crystal  space group  method  result
LiLaSn$_{2}$  Cmcm, No. 63  r²SCAN  net magnetization 0.00 μB per atom
CsGaO$_{2}$  I-42d, No. 122  r2SCAN+U  ρ$_{calc}$ 5.48 g/cm3
NiSiP$_{2}$  P-4m2, No. 115  HSE06 with spin-orbit coupling  calculated bandgap energy 0.00 eV
Sr$_{2}$MnPdO$_{5}$  P4/mmm, No. 123  r²SCAN  maximum local moment m$_{max}$ 2.39 μB; μ$_{0M}$ 0.00 T; magnitude of the spin polarization at the Fermi level 0.0 %; magnetic energy difference ΔE = E$_{other}$ − E$_{FM}$ (lowest-energy other order) -47 meV per magnetic atom